Computed values

HSE06 with spin–orbit coupling run on Ca3Ga5 [Cmcm] finished: thermoelectric power of the undoped crystal parallel to the c axis at 300 K = 12 uV/K